First-principles data

| crystal | symmetry | theory | result |
|---|---|---|---|
| RbKSeO₃ | P3̄m1 | DFT (r2SCAN) | field gradient Vzz (Rb) 1.43 ×10²¹ V/m²; field gradient's asymmetry (Rb) 0.00; quadrupole coupling size (Rb) 4.61 MHz; highest NQR line (Rb) 2.31 MHz; field gradient Vzz (Se) -32.7 ×10²¹ V/m²; field gradient's asymmetry (Se) 0.00 |
| europium gadolinium silver telluride (EuGdAgTe₃) | P2₁/m | r2SCAN+rVV10 | field gradient Vzz (Ag) 1.76 ×10²¹ V/m²; field gradient's asymmetry (Ag) 0.23; field gradient Vzz (Eu) -5.02 ×10²¹ V/m²; field gradient's asymmetry (Eu) 0.16; quadrupole coupling size (Eu) 110 MHz; highest NQR line (Eu) 32.7 MHz |